Simulation summary

Within r2SCAN, the (101) surface of Cu2ZnSnS4 in I-4 is found to have a surface energy of 0.51 J/m².
the Cd2 Hf1 O4 (110) surface in P4₁22, tetragonal was studied in r2SCAN, where its surface energy equals 1.04 J/m².
Cu1 Ni8 in Immm, orthorhombic was studied in r2SCAN, where its density equals 9.28 g/cm³, its energy above competing phases equals 22 meV/atom, its cohesive energy equals 4.53 eV/atom and its states at Fermi level equals 1.09 per eV per atom.
Within r2SCAN+rVV10, Ca3 O13 Sr2 V3 in P1, triclinic is found to have a formation energy of -3.08 eV per atom.